Cd4SnSiO8 (space group I-4, no. 82), in the Zn4SnSiO8 lattice; r²SCAN (remark: doubtful); ⟨ε∞⟩ 4.022; n_avg (long-wavelength limit, mean over directions) 2.006
Lu3AlC2F4 (space group Cm, no. 8); r²SCAN+D3(BJ); ⟨ε∞⟩ 5.353; n_avg (long-wavelength limit, mean over directions) 2.314
CsAsTe2 (space group R3m, no. 160); GGA-PBEsol (remark: doubtful); ⟨ε∞⟩ 15.62; n_avg (long-wavelength limit, mean over directions) 3.953
Sb4O4SeS (space group Pm, no. 6); r²SCAN+D4; ⟨ε∞⟩ 5.509; n_avg (long-wavelength limit, mean over directions) 2.347
RbKAuBi (space group Ama2, no. 40); r²SCAN (remark: doubtful); ⟨ε∞⟩ 7.605; n_avg (long-wavelength limit, mean over directions) 2.758
ScGaAu2O6 (space group P2/m); GGA-PBEsol (remark: doubtful); ⟨ε∞⟩ 6.928; n_avg (long-wavelength limit, mean over directions) 2.632
CsSrCO3F (space group P-6m2, no. 187); GAM; ⟨ε∞⟩ 2.503; n_avg (long-wavelength limit, mean over directions) 1.582; birefringence Δn (ne − no) -0.107
Li3Cl2At (space group Imm2, no. 44), (001) biaxial strain, ε = +1.2%; r²SCAN+D3(BJ); ⟨ε∞⟩ 2.907; n_avg (long-wavelength limit, mean over directions) 1.705
KRbI2O6 (space group Pm); r²SCAN; ⟨ε∞⟩ 3.370; n_avg (long-wavelength limit, mean over directions) 1.836
beta-Al2TiO5; AK13; ⟨ε∞⟩ 3.775; n_avg (long-wavelength limit, mean over directions) 1.943 [lab value: refractive index = 2.06 (at 589 nm, greatest principal value)]
Y2Ag2Te3Se (space group Cm, no. 8); r²SCAN (remark: doubtful); ⟨ε∞⟩ 9.242; n_avg (long-wavelength limit, mean over directions) 3.040
RbNaMgO2 (space group C2/c, no. 15); r²SCAN+D3(BJ); ⟨ε∞⟩ 2.836; n_avg (long-wavelength limit, mean over directions) 1.684
Sr4SbTe2Cl (space group I4/mmm, no. 139), (100) biaxial strain, ε = +2.4%; GGA-PBEsol (remark: doubtful); ⟨ε∞⟩ 6.365; n_avg (long-wavelength limit, mean over directions) 2.523
SiO2 (space group Ibam), -3.6% uniaxial strain along [100]; r²SCAN+D4; ⟨ε∞⟩ 2.398; n_avg (long-wavelength limit, mean over directions) 1.549 [lab value: unstrained SiO2 (phase not stated): electronic permittivity = 2.3 (square of refractive index); unstrained SiO2 (quartz): refractive index = 1.544 (at 589 nm, single tabulated index)]
scheelite-type ScVO4, (110) biaxial strain, ε = -2%; r²SCAN+D3(BJ)-ATM; ⟨ε∞⟩ 5.633; n_avg (long-wavelength limit, mean over directions) 2.373
AgAlTe2 (space group I-42d, no. 122), ε_[110] = -1.6%, uniaxial; HLE16; ⟨ε∞⟩ 6.212; n_avg (long-wavelength limit, mean over directions) 2.492